Simulation summary

Q: What does PBEsol on HSE06 geometries give for Zr replacing Hf adjacent to N replacing O in ferroelectric orthorhombic hafnium oxide (charge 0, spin 1/2, on the O site with 3 Hf at a mean 2.10 Å, about C1 symmetry, nucleus: Hf with 1 N at 2.10 Å and 6 O at 2.11 to 2.24 Å, 2.1 Å from the atom with the most spin) (remark: the electron may be partly the host's own; the isotropic part lacks core polarization)?
A: The isotropic ¹⁷⁷Hf hyperfine coupling a is -21.3 MHz and the axial ¹⁷⁷Hf hyperfine coupling b (A∥ = a + 2b) is 0.48 MHz.